Q: What does r2SCAN give for InNi3Te2 (No. 139)?
A: The imaginary part of the dielectric constant due to interband transitions at 0.5 eV is 57, the imaginary part of the dielectric constant due to interband transitions at 0.75 eV is 32, the imaginary part of the dielectric constant due to interband transitions at 1 eV is 24, the imaginary part of the dielectric constant due to interband transitions at 1.25 eV is 20, the imaginary part of the dielectric constant due to interband transitions at 1.5 eV is 16 and the imaginary part of the dielectric constant due to interband transitions at 2 eV is 19.

Task: estimate the r2SCAN result for MgAuZn (I4mm).
Answer: imaginary part of the dielectric constant due to interband transitions at 0.5 eV 32, imaginary part of the dielectric constant due to interband transitions at 0.75 eV 17, imaginary part of the dielectric constant due to interband transitions at 1 eV 17, imaginary part of the dielectric constant due to interband transitions at 1.25 eV 28, imaginary part of the dielectric constant due to interband transitions at 1.5 eV 24 and imaginary part of the dielectric constant due to interband transitions at 2 eV 16

Q: What does r2SCAN give for Y6SiP2Se3 (No. 12)?
A: The imaginary part of the dielectric constant due to interband transitions at 3 eV is 6.7 and the imaginary part of the dielectric constant due to interband transitions at 5 eV is 7.1.

Task: estimate the r2SCAN result for Pd5PtAg6 (Immm).
Answer: imaginary part of the dielectric constant due to interband transitions at 3 eV 10 and imaginary part of the dielectric constant due to interband transitions at 5 eV 4.4

Task: estimate the r2SCAN result for Pt2ZnAl3 (Pmc21).
Answer: imaginary part of the dielectric constant due to interband transitions at 3 eV 19 and imaginary part of the dielectric constant due to interband transitions at 5 eV 8.3

Q: What does r2SCAN give for FeNb2Si2 (No. 71)?
A: The imaginary part of the dielectric constant due to interband transitions at 3 eV is 18 and the imaginary part of the dielectric constant due to interband transitions at 5 eV is 10.

Task: estimate the r2SCAN+rVV10 result for Y5IrTe4 (I4/mmm).
Answer: imaginary part of the dielectric constant due to interband transitions at 3 eV 9.2 and imaginary part of the dielectric constant due to interband transitions at 5 eV 10

Q: What does r2SCAN give for Sr2Ir4InSn3 (P-4m2)?
A: The imaginary part of the dielectric constant due to interband transitions at 3 eV is 8.7 and the imaginary part of the dielectric constant due to interband transitions at 5 eV is 4.9.

Q: What does r2SCAN give for SnAuAg6 (No. 25)?
A: The imaginary part of the dielectric constant due to interband transitions at 0.5 eV is 81, the imaginary part of the dielectric constant due to interband transitions at 0.75 eV is 75, the imaginary part of the dielectric constant due to interband transitions at 1 eV is 45, the imaginary part of the dielectric constant due to interband transitions at 1.25 eV is 36, the imaginary part of the dielectric constant due to interband transitions at 1.5 eV is 26 and the imaginary part of the dielectric constant due to interband transitions at 2 eV is 11.

Task: estimate the r2SCAN result for In5SnBi (P4/mmm).
Answer: imaginary part of the dielectric constant due to interband transitions at 0.5 eV 145, imaginary part of the dielectric constant due to interband transitions at 0.75 eV 97, imaginary part of the dielectric constant due to interband transitions at 1 eV 78, imaginary part of the dielectric constant due to interband transitions at 1.25 eV 53, imaginary part of the dielectric constant due to interband transitions at 1.5 eV 36 and imaginary part of the dielectric constant due to interband transitions at 2 eV 18

Task: estimate the r2SCAN result for BeZr (No. 63).
Answer: imaginary part of the dielectric constant due to interband transitions at 0.5 eV 71, imaginary part of the dielectric constant due to interband transitions at 0.75 eV 56, imaginary part of the dielectric constant due to interband transitions at 1 eV 34, imaginary part of the dielectric constant due to interband transitions at 1.25 eV 22, imaginary part of the dielectric constant due to interband transitions at 1.5 eV 18 and imaginary part of the dielectric constant due to interband transitions at 2 eV 14

Q: What does r2SCAN give for Zr8O2N (P-3m1)?
A: The imaginary part of the dielectric constant due to interband transitions at 0.5 eV is 37, the imaginary part of the dielectric constant due to interband transitions at 0.75 eV is 35, the imaginary part of the dielectric constant due to interband transitions at 1 eV is 33, the imaginary part of the dielectric constant due to interband transitions at 1.25 eV is 25, the imaginary part of the dielectric constant due to interband transitions at 1.5 eV is 22 and the imaginary part of the dielectric constant due to interband transitions at 2 eV is 21.

Q: What does r2SCAN give for Y3RuGe3 (C2/m)?
A: The imaginary part of the dielectric constant due to interband transitions at 3 eV is 13 and the imaginary part of the dielectric constant due to interband transitions at 5 eV is 10.

Task: estimate the r2SCAN result for Ni3Te2 (No. 72).
Answer: imaginary part of the dielectric constant due to interband transitions at 3 eV 10 and imaginary part of the dielectric constant due to interband transitions at 5 eV 7.8

Q: What does r2SCAN give for RuZr6O (No. 2)?
A: The imaginary part of the dielectric constant due to interband transitions at 0.5 eV is 67, the imaginary part of the dielectric constant due to interband transitions at 0.75 eV is 45, the imaginary part of the dielectric constant due to interband transitions at 1 eV is 36, the imaginary part of the dielectric constant due to interband transitions at 1.25 eV is 32, the imaginary part of the dielectric constant due to interband transitions at 1.5 eV is 31 and the imaginary part of the dielectric constant due to interband transitions at 2 eV is 25.

Task: estimate the r2SCAN result for Pt2PdCo5 (No. 139).
Answer: imaginary part of the dielectric constant due to interband transitions at 0.5 eV 72, imaginary part of the dielectric constant due to interband transitions at 0.75 eV 54, imaginary part of the dielectric constant due to interband transitions at 1 eV 37, imaginary part of the dielectric constant due to interband transitions at 1.25 eV 28, imaginary part of the dielectric constant due to interband transitions at 1.5 eV 29 and imaginary part of the dielectric constant due to interband transitions at 2 eV 27

Task: estimate the r2SCAN result for quaternary Heusler AlCoFeTa.
Answer: imaginary part of the dielectric constant due to interband transitions at 0.5 eV 11, imaginary part of the dielectric constant due to interband transitions at 0.75 eV 12, imaginary part of the dielectric constant due to interband transitions at 1 eV 14, imaginary part of the dielectric constant due to interband transitions at 1.25 eV 16, imaginary part of the dielectric constant due to interband transitions at 1.5 eV 18 and imaginary part of the dielectric constant due to interband transitions at 2 eV 16

Q: What does r2SCAN give for ZnPt2MgSr (No. 119)?
A: The imaginary part of the dielectric constant due to interband transitions at 0.5 eV is 65, the imaginary part of the dielectric constant due to interband transitions at 0.75 eV is 34, the imaginary part of the dielectric constant due to interband transitions at 1 eV is 23, the imaginary part of the dielectric constant due to interband transitions at 1.25 eV is 15, the imaginary part of the dielectric constant due to interband transitions at 1.5 eV is 10 and the imaginary part of the dielectric constant due to interband transitions at 2 eV is 17.

Task: estimate the r2SCAN result for Pt2CaBa2 (No. 127).
Answer: imaginary part of the dielectric constant due to interband transitions at 3 eV 11 and imaginary part of the dielectric constant due to interband transitions at 5 eV 5.5

Q: What does r2SCAN give for RhCoFe2 (No. 123)?
A: The imaginary part of the dielectric constant due to interband transitions at 0.5 eV is 30, the imaginary part of the dielectric constant due to interband transitions at 0.75 eV is 12, the imaginary part of the dielectric constant due to interband transitions at 1 eV is 11, the imaginary part of the dielectric constant due to interband transitions at 1.25 eV is 20, the imaginary part of the dielectric constant due to interband transitions at 1.5 eV is 22 and the imaginary part of the dielectric constant due to interband transitions at 2 eV is 20.

Task: estimate the r2SCAN result for Au7Ag2Ge2 (No. 71).
Answer: imaginary part of the dielectric constant due to interband transitions at 3 eV 7.3 and imaginary part of the dielectric constant due to interband transitions at 5 eV 5.5

Task: estimate the r2SCAN result for Ga9Hf2Sc (No. 123).
Answer: imaginary part of the dielectric constant due to interband transitions at 3 eV 17 and imaginary part of the dielectric constant due to interband transitions at 5 eV 12

Q: What does r2SCAN give for antiperovskite AlPr3C (No. 221)?
A: The imaginary part of the dielectric constant due to interband transitions at 3 eV is 11 and the imaginary part of the dielectric constant due to interband transitions at 5 eV is 4.5.

Q: What does r2SCAN give for ordered Mg3In0.8Al0.2 (No. 123)?
A: The imaginary part of the dielectric constant due to interband transitions at 3 eV is 5.9 and the imaginary part of the dielectric constant due to interband transitions at 5 eV is 0.99.

Task: estimate the r2SCAN result for Ga2Pd2MgY (No. 164).
Answer: imaginary part of the dielectric constant due to interband transitions at 0.5 eV 40, imaginary part of the dielectric constant due to interband transitions at 0.75 eV 40, imaginary part of the dielectric constant due to interband transitions at 1 eV 33, imaginary part of the dielectric constant due to interband transitions at 1.25 eV 22, imaginary part of the dielectric constant due to interband transitions at 1.5 eV 15 and imaginary part of the dielectric constant due to interband transitions at 2 eV 8.4

Task: estimate the r2SCAN result for InMgBa (No. 62).
Answer: imaginary part of the dielectric constant due to interband transitions at 0.5 eV 37, imaginary part of the dielectric constant due to interband transitions at 0.75 eV 28, imaginary part of the dielectric constant due to interband transitions at 1 eV 17, imaginary part of the dielectric constant due to interband transitions at 1.25 eV 22, imaginary part of the dielectric constant due to interband transitions at 1.5 eV 23 and imaginary part of the dielectric constant due to interband transitions at 2 eV 14

Task: estimate the r2SCAN result for Pt2PdGe4 (No. 12).
Answer: imaginary part of the dielectric constant due to interband transitions at 0.5 eV 43, imaginary part of the dielectric constant due to interband transitions at 0.75 eV 45, imaginary part of the dielectric constant due to interband transitions at 1 eV 42, imaginary part of the dielectric constant due to interband transitions at 1.25 eV 30, imaginary part of the dielectric constant due to interband transitions at 1.5 eV 28 and imaginary part of the dielectric constant due to interband transitions at 2 eV 23

Q: What does r2SCAN give for AuTa3C2 (No. 194)?
A: The imaginary part of the dielectric constant due to interband transitions at 3 eV is 13 and the imaginary part of the dielectric constant due to interband transitions at 5 eV is 11.

Q: What does r2SCAN give for AlInCa (No. 62)?
A: The imaginary part of the dielectric constant due to interband transitions at 0.5 eV is 31, the imaginary part of the dielectric constant due to interband transitions at 0.75 eV is 34, the imaginary part of the dielectric constant due to interband transitions at 1 eV is 24, the imaginary part of the dielectric constant due to interband transitions at 1.25 eV is 27, the imaginary part of the dielectric constant due to interband transitions at 1.5 eV is 25 and the imaginary part of the dielectric constant due to interband transitions at 2 eV is 29.

Task: estimate the r2SCAN result for Ru2CuZn (P4mm).
Answer: imaginary part of the dielectric constant due to interband transitions at 0.5 eV 48, imaginary part of the dielectric constant due to interband transitions at 0.75 eV 31, imaginary part of the dielectric constant due to interband transitions at 1 eV 29, imaginary part of the dielectric constant due to interband transitions at 1.25 eV 36, imaginary part of the dielectric constant due to interband transitions at 1.5 eV 54 and imaginary part of the dielectric constant due to interband transitions at 2 eV 39

Q: What does r2SCAN give for WTa3 (No. 65)?
A: The imaginary part of the dielectric constant due to interband transitions at 3 eV is 17 and the imaginary part of the dielectric constant due to interband transitions at 5 eV is 14.

Task: estimate the r2SCAN+U result for Sr2CoScO6 (C2/m).
Answer: imaginary part of the dielectric constant due to interband transitions at 3 eV 3.2 and imaginary part of the dielectric constant due to interband transitions at 5 eV 2.8